crystal	symmetry	system	functional	remark	substitutional energy [eV]
InCuSiO<sub>4</sub>	Imma	Bi substituting for Si (BiSi), 1 of 6 replaced	optB88-vdW	doubtful: it includes the strain energy of another functional's geometry	3.99
PdHgRh2O6	Cmmm	As substituting for O (2-fold site), 1 in 18	r2SCAN	-	2.59
Sn<sub>4</sub>S<sub>3</sub>Se<sub>2</sub>Te<sub>3</sub>	Cm	Ga substituting for Sn (GaSn) (next to 3 S, 2 Se and 1 Te), 1 of 8 replaced	MACE-MPA-0 (machine-learned potential)	-	0.02
AlY<sub>3</sub>C<sub>3</sub>	Pmma	Ga substituting for Al (GaAl), 1 of 4 replaced	MACE-MPA-0 (machine-learned potential)	-	-0.10
Zn<sub>2</sub>Ag<sub>5</sub>Ca<sub>2</sub>	P4/mmm	Ga substituting for Zn (GaZn), 1 of 8 replaced	HSE06	-	-0.34
LiNbO3-type ZnGeO<sub>3</sub>	R3c	As substituting for Ge (AsGe), 1 of 8 replaced	MACE-MPA-0+D3(BJ) (machine-learned potential)	-	1.84
Nb<sub>2</sub>Hf<sub>2</sub>S<sub>7</sub>Te	Cm	As substituting for S (AsS) (site 2 of 7), 1 of 14 replaced	vdW-DF2	doubtful: it includes the strain energy of another functional's geometry	1.74
Al<sub>12</sub>Mo<sub>3</sub>Ti	Cm	W substituting for Mo (WMo) (site 1 of 3), 1 of 6 replaced	PBEsol	-	0.57